- Sc15InW16N48 [R3]: r2SCANh theoretical band gap with spin-orbit coupling 2.36 eV, density 7.93 g/cm³, energy above competing phases 66 meV/atom
- O20 Sn9 Ti1 [C2/m]: DFT-HSE06 theoretical band gap with spin-orbit coupling 3.26 eV